Simulation summary

r2SCAN run on Fe1 Ga1 Mn1(210) surface (#62), slab: large finished: adsorption energy of S by r2SCAN = -2.23 eV
r2SCAN run on La1 Mg3(100) surface (#225), slab: large finished: adsorption energy of S by r2SCAN = -3.31 eV
r2SCAN run on LaMgNi2 (Pnma) (remark: −3.31 eV on another face) finished: adsorption energy of S by r2SCAN = -2.66 eV
r2SCAN run on Rh1 Sn1(110) surface (#198), slab: large finished: adsorption energy of S by r2SCAN = -1.022 eV
r2SCAN run on NpGe3 (Pm-3m), (111) surface finished: adsorption energy of S by r2SCAN = -0.80 eV
r2SCAN run on Bi3 Pt2 Te1(0001) surface (#164), slab: large finished: adsorption energy of S by r2SCAN = 0.27 eV
r2SCAN run on Pd5 Si1 (#12) (remark: −1.32 eV and −1.58 eV on other faces) finished: adsorption energy of S by r2SCAN = -1.614 eV
r2SCAN run on Ag4 Ba3 Sn4 (#71), slab: large (remark: −1.74 eV on another face) finished: adsorption energy of S by r2SCAN = -2.31 eV
r2SCAN run on Ag4 Li9 (#42) finished: adsorption energy of S by r2SCAN = -2.91 eV
r2SCAN run on Ge1 Ni4 V1(13-1) surface (#12), slab: large finished: adsorption energy of S by r2SCAN = -2.44 eV
r2SCAN run on Ca1 Ge2 Pd5(101) surface (#139), slab: large finished: adsorption energy of S by r2SCAN = -1.614 eV
r2SCAN run on Fe1 Sb1 Ti1(110) surface (#216), slab: large finished: adsorption energy of S by r2SCAN = -2.98 eV
r2SCAN run on Ca1 Cu6 Si2 (#123) finished: adsorption energy of S by r2SCAN = -2.00 eV
r2SCAN run on Rh18Zn11B8 (P4/mbm) (remark: −2.83 eV on another face) finished: adsorption energy of S by r2SCAN = -1.781 eV
r2SCAN run on Ca2 Ge7 Pd12(0001) surface (#174), slab: large finished: adsorption energy of S by r2SCAN = -1.362 eV
r2SCAN run on Cu9 Mg2 Y1 (#194) finished: adsorption energy of S by r2SCAN = -3.179 eV
r2SCAN run on Al3 Hf2 Ta2 (#191) (remark: −3.43 eV and −3.51 eV on other faces) finished: adsorption energy of S by r2SCAN = -2.88 eV